DFT results

Ti₈Au₂C₃N₃ (space group P3̄m1, #164) by DFT (r2SCAN) -> nearest-neighbour Ti–C distance 2.06 Å, nearest-neighbour Ti–N distance 2.08 Å, nearest-neighbour Ti–Au distance 2.85 Å
Hf₄MnRu₅ (space group P4/mmm, #123) by DFT (r2SCAN) -> nearest-neighbour Mn–Ru distance 2.71 Å, nearest-neighbour Hf–Ru distance 2.73 Å
RhIr₂Cu (space group C2/m, #12) by DFT (r2SCAN) -> nearest-neighbour Ir–Cu distance 2.65 Å, nearest-neighbour Rh–Ir distance 2.66 Å
Sr₃Ir₄Zn₄ (space group I4̄3m, #217) by DFT (r2SCAN) -> nearest-neighbour Ir–Zn distance 2.45 Å, nearest-neighbour Sr–Zn distance 3.19 Å
LaCuSi (space group Immm, #71) by DFT (r2SCAN) -> nearest-neighbour Cu–Si distance 2.40 Å, nearest-neighbour La–Cu distance 3.18 Å
scandium disilicide (space group C2/m, #12) by DFT (r2SCAN) -> shortest Si–Si distance 2.29 Å, nearest-neighbour Sc–Si distance 2.77 Å
Pr₅C₂Cl₉ (space group P1̄, #2) by DFT (r2SCAN) -> shortest C–C distance 1.44 Å, nearest-neighbour Pr–C distance 2.33 Å, nearest-neighbour Pr–Cl distance 2.84 Å
C₅H₁₀Cl₄N₃O₂P₃ (space group P1̄, #2) by r2SCAN+rVV10 -> nearest-neighbour C–H distance 1.09 Å, nearest-neighbour C–O distance 1.46 Å, shortest C–C distance 1.52 Å, nearest-neighbour P–N distance 1.57 Å, nearest-neighbour P–O distance 1.57 Å, nearest-neighbour P–Cl distance 2.00 Å